hybrid DFT (HSE06) run on Sc2Ni4Pt4ZnAu (Pmm2) (remark: doubtful: it includes the strain energy of another functional's geometry) finished: energy of mixing from ScNi2Pt2Au and ScNi2Pt2Zn in the Imm2 structure = -7.753 meV/atom